DFT-HSE06 predicts that ordered Hg0.25Zn0.75Te (space group I-42m, tetragonal) has a calculated direct band gap of 1.63 eV and a calculated band gap in the presence of spin-orbit coupling of 1.33 eV.
DFT-HSE06 predicts that Cr3BO6 (space group Pnma, orthorhombic) has a calculated direct band gap of 4.26 eV.